HSE06 + one-dimensional multiphonon theory predicts that substitutional platinum on the aluminum site (Pt(Al)) in wurtzite AlN (net spin 2 μB at charge +1 and 3 μB at charge 0) (remark: from an extrapolated curve; depends on where the coupling is taken; such values missed their lab check badly, and real capture can be far faster) has a direct multiphonon hole capture cross-section at 300 K, charge state 0 of 1e-16 cm², a direct multiphonon hole capture cross-section at 150 K, charge state 0 of 6e-17 cm², a direct multiphonon hole capture cross-section at 450 K, charge state 0 of 1.9e-16 cm², a hole trapping coefficient at 300 K via direct multiphonon emission, trap charge state 0 prior to capture of 9.4e-10 cm³/s and a thermal activation energy of σ_p near 300 K, hole capture by the defect in charge state 0 of 0.03 eV. HSEsol gives substitutional hafnium on the aluminum site complexed with substitutional strontium on the lanthanum site (Hf(Al)–Sr(La)) in rhombohedral LaAlO3 [R-3c] (in its lowest form at each charge) (remark: rough, as the host's stress is far from linear; the supercell may bias an open shell's anisotropy; not checked against measurements) a dE_f/dε_∥ ((001) biaxial strain, tension positive, charge state +2, E_F = E_VBM) of -383 meV/%, a strain sensitivity of the defect formation energy under [100] uniaxial tensile stress, signed minimum over orientations (q = +2, Fermi level at VBM) of -126 meV/% and a maximum strain derivative of the defect formation energy over orientations, uniaxial tension along [100], charge state +2, Fermi level at the VBM of -34 meV/%. r2SCAN molecular dynamics gives the recoil ejection of HfF from the surface of monoclinic HfO2(-111) after fluorination to a coverage of 18.3 F/nm² (kick along the outward normal to the group HfF as a whole, which has 4 Hf-O and 4 Hf-F bonds to the surface and whose Hf lies 2.02 Å below the highest atom, 1.31 nm² cell at 0 K, one trajectory after a recoil of 12.42 eV, the departing fragment being the kicked atoms with any ligands that hung on them, less any that have broken away) (remark: may be off, as the trajectory didn't conserve energy well) an E_⊥ of the departing fragment at 15.71 fs of 11.27 eV, an E_⊥ of the departing fragment at 32.27 fs of 9.79 eV, an E_⊥ of the departing fragment at 47.99 fs of 8.66 eV, an E_⊥ of the departing fragment at 67.23 fs of 7.18 eV, an E_⊥ of the departing fragment at 85.19 fs of 5.48 eV and an E_⊥ of the departing fragment at 109.19 fs of 3.55 eV. r²SCAN predicts that fluorine substituting for oxygen in amorphous gallium zinc oxide with Ga:Zn = 1:1 (at an O site originally bonded to Ga at 1.83 Å, Zn at 1.97 Å, Zn at 2.07 Å, Zn at 2.31 Å) (remark: a learned potential made the glass; not checked against measurements; one site in one model) has a Fermi level, counted upwards from the conduction band minimum, at which the ion takes two electrons and parts into a neutral O vacancy and a distant ion (charge +1) of 0.24 eV. r2SCAN molecular dynamics predicts that the recoil ejection of F from the surface of initially adsorbate-free Mo(110) slab with F added at an areal density of 14.3 nm⁻² (kick along the outward normal to the F atom, which has 2 F-Mo bonds to the surface and is outermost, 0.84 nm² cell at 0 K, one trajectory after a recoil of 5.598 eV) has a ΔE_pot(t = 7.41 fs) of 1.18 eV, a ΔE_pot(t = 16.27 fs) of 2.75 eV, a ΔE_pot(t = 25.51 fs) of 3.72 eV, a ΔE_pot(t = 39.66 fs) of 4.35 eV and a ΔE_pot(t = 56.27 fs) of 4.56 eV. r2SCAN+rVV10 predicts that a C atom (in C10H10O3Sc; bonded to H and 2 C; C-C 1.35 to 1.49 Å) of the adsorbed product of the step O-Sc(C5H5)2* + O3 → O-Sc(C5H5)(C5H5O3)* (earlier: ScCp3 binds at O-H and loses Cp as CpH) on α-cristobalite SiO2(101) slab with single (Q3) silanols at a coverage of 4.9 nm⁻² (coverage 0.61 per nm²) (remark: the product may have lower forms) has a bond distance R(C–H) of 1.08 Å and a height relative to the topmost heavy atom of the surface before adsorption of 2.9 Å. HSE06-D3(BJ)//r2SCAN+rVV10 gives the etch step (*Ge)GeCl3 + H(g) → *Ge• + GeHCl3(g) (H• breaking the last Ge-Ge back bond; once the site has reacted with 2 Cl2) on Si0.5Ge0.5(100)(2×1) with two Cl per dimer (one on each atom) (at a site with one Ge that starts bonded to Cl at 2.17, Cl at 2.17, Cl at 2.19 and Ge at 2.57 Å, whose 2.57 Å bond breaks, 1.22 nm² cell) (remark: includes the strain of a crowded layer; its k-points omit Γ, so the gap may be too wide; one random arrangement of the alloy) a calculated pre-reaction bandgap of the thin slab with surface states of 2.02 eV, a slab valence band maximum (VBM) including surface states, relative to vacuum, before reaction of -6.86 eV, a lowest unoccupied level of the slab relative to the vacuum level before reaction of -4.83 eV and a calculated HOMO–LUMO gap of the thin slab at the transition state, including surface states of 1.90 eV. r²SCAN gives a Zn atom (bonded to 4 O; 3.45 Å from the defect) at an O vacancy (charge 0; the missing O was bonded to 2 Ga and 1 Zn; nearest metals Ga at 1.6 Å, Ga at 1.9 Å, Zn at 2.6 Å, Ga at 3.0 Å and Ga at 3.1 Å) in amorphous oxide with a metal composition of In:Ga:Zn = 1:2:1 (remark: such values missed their lab check; a learned potential made the glass) a nuclear quadrupole coupling constant C_Q of ⁶⁷Zn of -37.3 MHz and an EFG asymmetry parameter η of 0.20. LAK on r2SCAN geometries gives an O atom (bonded to 2 In and 1 Ga at 1.85 to 2.10 Å) in amorphous oxide with a metal composition of In:Ga:Zn = 5:1:6 (defect-free, quenched sample 7) (remark: such values missed their lab check; a learned potential made the glass) a ¹⁷O NMR quadrupolar coupling parameter C_Q of 5.33 MHz. r²SCAN predicts that Cu substituting for Si at the Σ9 (221)[1-10] symmetric tilt grain boundary in fluorite CoSi2 (substituting for Si 3.6 Å from the boundary plane, one solute atom per 1.27 nm²) (remark: not checked against measurements) has a ΔE_seg from a substitutional site in bulk CoSi2 (negative = attractive) of -0.15 eV. optB86b-vdW on r2SCAN geometries predicts that substitutional cobalt on the rhodium site (Co(Rh)) in Al1 Rh1 [Pm-3m] (remark: not checked against measurements) has a heat of solution of cobalt (references: bulk Co and bulk Rh) of 1.10 eV. r2SCAN-D4/SMD//B3LYP-D4 predicts that hydrolytic cleavage of the zirconium–oxygen bond of the ZrO2 model compound Zr(OH)3-OZr(OH)3 by H3O⁺ in aqueous acid (2 further explicit waters, etchant at 1 mol/L, hydrolysis) (remark: this method missed its lab check; the change with temperature is unreliable; the metal has fewer neighbors than in many solids, so may react far more easily than its film; the metal may hold too few waters; ωB97M-V's barriers on metals are below measured ones; forms with a further bridge, which can be much lower, were left out) has a log10 of the Eyring rate constant per bond (s⁻¹) at 80 °C and 1 M etchant of 6.5 and a log10 of the Eyring rate constant per bond (s⁻¹) at 160 °C and 1 M etchant of 7.7. r2SCAN+rVV10 predicts that one Cs atom on a substrate-free InSe single layer with an isolated Se vacancy in the uppermost Se plane (where it lands from below) has a q_Bader(Cs) of 0.88 e, an atomic moment of cesium by Hirshfeld analysis of 0.00 μ_B, a total spin moment of the cell of 1 μ_B and a minimum Cs–Se distance of 3.51 Å. r²SCAN predicts that V_O–F complex near the a-Al2O3/a-SiO2 interface (2.1 Å into the amorphous Al2O3 from interface 1) (remark: one site in one model; a metastable level in HSE06; includes a wider rearrangement of the stack; the same calculation in HSE06 missed its lab check) has an ε(0/-1) − E_VBM, a-Al2O3 of 3.37 eV. transition-state theory on RPBE with PBEsol's prefactor gives a single Ni adatom on W(211) (remark: the same calculation in r2SCAN+rVV10 missed its lab check on barriers) a hopping rate per path in the easiest direction at 25 °C of 150000 s⁻¹, a hopping rate per path in the easiest direction at 100 °C of 4.4e+06 s⁻¹, a hopping rate per path in the easiest direction at 250 °C of 2.1e+08 s⁻¹ and a hopping rate per path in the easiest direction at 400 °C of 1.8e+09 s⁻¹. r²SCAN predicts that an In atom (bonded to 6 O; 2.80 Å from the defect) at interstitial H (charge -1; as a hydroxyl; nearest metals In at 2.6 Å, In at 2.8 Å, In at 2.8 Å, In at 2.8 Å and In at 2.8 Å) in amorphous In-Zn mixed oxide with a molar In-to-Zn ratio of 5:1 (remark: such values missed their lab check, which had only other elements; a learned potential made the glass; it may ionize in a larger cell; metals trap two of the electrons, and in HSE06 such forms are almost never as stable as charge +1; includes a lasting rearrangement of the glass) has an indium-115 quadrupolar coupling C_Q of 228 MHz and an EFG asymmetry parameter η of 0.33. transition-state theory with Eckart tunneling on r2SCAN-D4//ωB97X-D3(BJ) predicts that Ti(CH3)Cl3 + SiH2I2 → Ti(CH3)Cl2I + SiH2ClI (gas-phase ligand exchange) (remark: not checked against measurements) has a log₁₀ of the rate coefficient in cm³ molecule⁻¹ s⁻¹ at 100 °C in the high-pressure limit of -28.7, a log₁₀ of the rate coefficient in cm³ molecule⁻¹ s⁻¹ at 200 °C in the high-pressure limit of -25.9, a log₁₀ of the rate coefficient in cm³ molecule⁻¹ s⁻¹ at 300 °C in the high-pressure limit of -24.0 and a log₁₀ of the rate coefficient in cm³ molecule⁻¹ s⁻¹ at 400 °C in the high-pressure limit of -22.7. TASK predicts that an O vacancy near the interface of Hf0.5Zr0.5O2 on SiO2 on Si(001) (0.6 Å into the amorphous SiO2 from interface 2, the first interface of SiO2 with Hf0.5Zr0.5O2, at a site bonded to 2 Si) (remark: one site in one model; a metastable level in HSE06; the carrier is trapped on other atoms nearby; not converged with the cell's size; the same calculation in HSE06 missed its lab check) has a thermodynamic transition level ε(+2/+1) relative to the Si valence band maximum of 0.82 eV. HSE06 on r2SCAN geometries predicts that an H atom (neighbours Zn at 1.63 Å (which has 3 O), Ga at 1.76 Å (4 O); nearest O at 2.32 and 2.57 Å) at an O vacancy holding two H (charge +2; as one H on metal and a hydroxyl; the missing O was bonded to 2 Ga and 2 Zn; nearest metals Ga at 1.9 Å, Zn at 1.9 Å, Ga at 2.4 Å, Zn at 2.5 Å and Zn at 3.3 Å) in amorphous Ga-Zn mixed oxide with a molar Ga-to-Zn ratio of 2:1 (remark: such values missed their lab check, which had only other elements; a learned potential made the glass) has a ²H quadrupole coupling C_Q (eQV_zz/h) of 0.078 MHz and an EFG asymmetry parameter η of 0.24. G0W0@ωB97X-D3(BJ)//ωB97X-D3(BJ) predicts that gaseous Mo(NtBu)2(NH2)2 (name: diamidobis(tert-butylimido)molybdenum) (remark: not checked against measurements) has an IE of occupied level 1, numbered from the top with degenerate levels merged of 8.1 eV, an IE of occupied level 2, numbered from the top with degenerate levels merged of 8.7 eV, an IE of occupied level 3, numbered from the top with degenerate levels merged of 9.1 eV, an IE of occupied level 4, numbered from the top with degenerate levels merged of 9.9 eV, an IE of occupied level 5, numbered from the top with degenerate levels merged of 10.7 eV and an IE of occupied level 6, numbered from the top with degenerate levels merged of 11.8 eV. DD-PBE0 on HSE06 geometries gives Mg on Ga's site next to a vacancy of P in zinc-blende GaP [F-43m] (charge +1, spin 1/2, about C3v symmetry, nucleus: Mg with 3 P at 2.46 Å, part of the defect, 3.95 Å from the atom with the most spin) (remark: this charge is never the stable one; the isotropic part lacks core polarization) a ²⁵Mg isotropic hyperfine coupling constant of -4.71 MHz and a ²⁵Mg axial hyperfine parameter b (A∥ = a + 2b) of -1.38 MHz. CCSD(T)//ωB97X-D3(BJ) predicts that the gas-phase dissociation NiCp(OH) → Ni(OH) + Cp (remark: not checked against measurements; spin-contaminated) has a ΔE_diss(0 K) of 3.92 eV. LAK on r2SCAN geometries gives an O atom (bonded to 4 Zn at 1.94 to 2.08 Å) in amorphous Ga-Zn mixed oxide with a molar Ga-to-Zn ratio of 1:2 (defect-free, quenched sample 3) (remark: such values missed their lab check; a learned potential made the glass) a ¹⁷O NMR quadrupolar coupling parameter C_Q of 2.21 MHz. HSE06 on r2SCAN geometries gives In1 N1 [P63mc] (wurtzite structure, in tension along [2-1-10], other stresses relaxed) (remark: on a coarse k-mesh that may miss the band edges) a bandgap at the r2SCAN peak stress of 0.16 eV.